Simulation summary

| Compound | Case | Method | Remark | Result |
|---|---|---|---|---|
| amorphous Al2O3 with 7.2 OH per nm² | reaction SiMe2Cl2 → SiMe2Cl* + Cl* (with one of the surface's OH pulled off it and onto the Si in the product's settled form, so that the unit has no bond to the surface; SiMe2Cl2 = dichlorodimethylsilane), 1.11 nm² cell | r2SCAN+rVV10 | this method missed its lab check on barriers; a lower path may exist; one patch of a glass that a learned potential made; the slab has a lower form | activation barrier (from the adsorbed state) 1.22 eV; transition-state energy (relative to the separated reactants) 0.28 eV |
| a-SiO2 with a surface OH coverage of 4.1 per nm² | reaction C10H23OSi* + H* → C10H24OSi at a full inhibitor layer of (dimethylamino)dimethyl(octyl)silane (bound by SiMe2(nOct)(NMe2) + H* → SiC10H23* + C2H7N; 2.8 per nm²), 1.45 nm² cell | HSE06-D3(BJ)//r2SCAN+rVV10 | r2SCAN+rVV10 missed its lab check on layers' densities and losses; a higher saddle may lie on the way; an unconfirmed saddle; one patch of a glass that a learned potential made; the slab has a lower form | activation barrier 1.80 eV |
| amorphous HfO2 with no terminating surface groups | reaction HfCp(NMe2)3 → Hf(C5H5)(NMe2)2* + NMe2* (HfCp(NMe2)3 = (cyclopentadienyl)tris(dimethylamido)hafnium), 1.19 nm² cell | optB88-vdW//r2SCAN+rVV10 | r2SCAN+rVV10 missed its lab check on barriers; crowded by its periodic images; one patch of a glass that a learned potential made | activation barrier (from the adsorbed state) 0.24 eV |
| Si0.5Ge0.5(100)-(2×1), with one Cl on each dimer atom | reaction GeCl4 → GeCl3* + Cl* (opening one of the surface's Si-Ge bonds), 1.22 nm² cell | r2SCAN+rVV10 | this method missed its lab check on barriers; a lower path may exist; one random arrangement of the alloy | activation barrier (from the adsorbed state) 2.88 eV; transition-state energy (relative to the separated reactants) 2.58 eV |
| clean tungsten (110) surface | reaction C8H20NSi* → CH2* + C7H18NSi* at a full inhibitor layer of butyl(dimethylamino)dimethylsilane (bound by SiMe2(nBu)(NMe2) → SiC8H20N* + ½ H2; 2.0 per nm²), 1.48 nm² cell | r2SCAN+rVV10 | this method missed its lab check on layers' densities and losses | activation barrier 0.14 eV |
| clean molybdenum (110) surface | reaction C2H5S* → C2H5* + S* at a full inhibitor layer of diethyl disulfide (bound by Et2S2 → 2 C2H5S*; 2.6 per nm²), 1.54 nm² cell | RPBE//r2SCAN+rVV10 | r2SCAN+rVV10 missed its lab check on layers' densities and losses | activation barrier 0.70 eV |
| β-Si3N4(0001) with 6.0 OH and 6.0 NH per nm², carrying the product of O-H* + Ru(PhEt)(Et-chd) → O-Ru(PhEt)(Et-chd·H)* | reaction Ru(PhEt)(Et-chd·H)* + H2 → Ru(Et-chd·H)(H2)* + PhEt (with further changes of bonds), 1.50 nm² cell | HSE06-D3(BJ)//r2SCAN+rVV10 | not checked against measurements; a lower path may exist; from a constrained structure, not a true saddle; the ligand could probably leave far faster unaided; the slab has a lower form | activation barrier (from the adsorbed state) 0.68 eV; transition-state energy (relative to the separated reactants) 0.57 eV |
| bare TiN(100) | reaction [C6H6N]* + Si2Cl6 → Cl* + [C6H6N]Si(SiCl3)Cl2 at a full inhibitor layer of aniline (bound by aniline → C6H6N* + ½ H2; 4.5 per nm²), 1.78 nm² cell | optB88-vdW//r2SCAN+rVV10 | not checked against measurements; a higher saddle may lie on the way; its electronic state is in doubt | activation barrier (from the adsorbed state) 2.64 eV |
| product state of O-H* + Ru(cymene)(chd) → O-Ru(cymene)(chd·H)* on amorphous Ta2O5 with 4.7 OH per nm² | reaction Ru(cymene)(chd·H)* + H2 → RuH(cymene)(chd·H)* + H* (with that H on an atom that held the fragment), 1.27 nm² cell | HSE06-D3(BJ)//r2SCAN+rVV10 | not checked against measurements; a lower path may exist; one patch of a glass that a learned potential made; the slab has a lower form | activation barrier (from the adsorbed state) 1.02 eV; transition-state energy (relative to the separated reactants) 0.87 eV |
| clean copper (111) surface | reaction C4H7O2* + H2O → nPrCOOH + OH* at a full inhibitor layer of butanoic acid (bound by nPrCOOH → C4H7O2* + ½ H2; 6.1 per nm²), 1.48 nm² cell | RPBE//r2SCAN+rVV10 | r2SCAN+rVV10 missed its lab check on layers' densities and losses; a higher saddle may lie on the way; a lower path may exist; includes a rearrangement of the surface | activation barrier (from the adsorbed state) 0.71 eV |
| Si(100)-(2×1), with one H on each dimer atom, carrying the product of Si-H* + Ru(cymene)(chd) → Si-Ru(cymene)(chd·H)* | reaction Ru(cymene)(chd·H)* + H2 → Ru(chd·H)(H2)* + cymene (with further changes of bonds), 1.18 nm² cell | rev-vdW-DF2//r2SCAN+rVV10 | not checked against measurements; a lower path may exist; the precursor's own reaction is doubtful | activation barrier (from the adsorbed state) 1.18 eV; transition-state energy (relative to the separated reactants) 1.10 eV |